At the r2SCAN+U+rVV10 level, potassium lead cobalt chloride (KPbCo2Cl8) (space group No. 148) shows a site moments (Pb) of 0.06 μB and a site moments (Co) of 2.61 μB.
According to r2SCAN+rVV10, EuAtCl (space group No. 62) has a mean Bader charge (Eu) of 1.52 e, a mean Bader charge (At) of -0.69 e and a mean Bader charge (Cl) of -0.83 e.
At the DFT-r2SCAN level, the Ti-Rh-Al compound Ti3Rh4Al8 (space group No. 225) shows a bulk modulus of 160 GPa.
According to r2SCAN+rVV10, C10H12Cl2CuN4O2 (space group No. 2) has a field gradient Vzz (Cu) of -12.7 ×10²¹ V/m², a field gradient's asymmetry (Cu) of 0.25, a quadrupole coupling size (Cu) of 67.6 MHz and a highest NQR line (Cu) of 34.2 MHz.
At the r2SCAN+U level, copper niobium oxide (CuNb2O6) (space group No. 5) shows a nearest neighbours (Nb–O) of 1.84 Å and a nearest neighbours (Cu–O) of 1.95 Å.
According to DFT-HSE06, C15H22O2 (space group C2) has a theoretical least direct gap of 4.52 eV and a theoretical band gap with spin-orbit coupling of 4.49 eV.
According to DFT-r2SCAN, ZrAl3 (space group Pmmn) has a mean Bader basin volume (Zr) of 16.5 Å³ and a mean Bader basin volume (Al) of 17.6 Å³.
According to DFT-r2SCAN, Mg2AgAuGa (space group P21/m) has a unscreened plasma energy of free electrons of 5.68 eV, a least unscreened plasma energy over polarisations of 4.52 eV, a lowest plasmon of 10.86 eV, a plasmonic quality −ε1/ε2 at 633 nm of 0.82, a sunlight absorbed by an opaque piece of 27 % and a daylight through a 10 nm film of 24 %.
At the DFT-r2SCAN level, NiPd3Si4 (space group P21/m) shows a states at the Fermi level of 0.26 per eV per atom.
At the r2SCAN+U level, strontium cobalt oxide (Sr2Co2O5) (space group No. 8) shows a hole mass (along b) of 2.0 m_e, a hole mass (at 4° from the normal to the bc plane) of 2.8 m_e and a hole mass (at 4° from c) of 9.0 m_e.
At the DFT-r2SCAN level, the Zr-Rh-Ir-Sn compound ZrRhIrSn (space group No. 216) shows a unscreened plasma energy of free electrons of 1.62 eV, a least unscreened plasma energy over polarisations of 1.44 eV, a lowest plasmon of 14.69 eV, a sunlight absorbed by an opaque piece of 51 %, a daylight through a 10 nm film of 29 % and a mean interband ε2 from 800 to 2500 nm of 37.
At the DFT-r2SCAN level, double perovskite Cs2NaScF6 shows a shear modulus of 21.6 GPa, a Young's modulus of 55.2 GPa, a Poisson ratio of 0.28, a density of 4.33 g/cm³, a hydrostatic bulk modulus of 41.0 GPa and a universal anisotropy index of 0.19.
At the DFT-r2SCAN level, scandium nickel aluminum germanide (Sc4Ni2AlGe4) (space group No. 12) shows a theoretical band gap of 0.00 eV.
At the DFT-r2SCAN level, Sr3Pt7Ga2 (space group R-3m) shows a mean Bader charge (Sr) of 1.40 e, a mean Bader charge (Pt) of -0.79 e and a mean Bader charge (Ga) of 0.67 e.
According to DFT-r2SCAN, zirconium titanium palladium antimonide (ZrTi2Pd4Sb4) (space group No. 6) has a bulk modulus of 112 GPa.
At the DFT-r2SCAN level, palladium gold mercury arsenide (Pd4AuHgAs) (space group No. 123) shows a mean interband ε2 from 800 to 2500 nm of 35.